RPBE run on diffusion of the substitutional Ta–Ni-vacancy pair along the Σ3 (111)[1-10] STGB of CsCl-type NiAl (remark: not checked against measurements; the defect's lowest form includes an antisite, and might come apart) finished: E_segr vs the same defect in bulk NiAl (<0 = bound) = -1.33 eV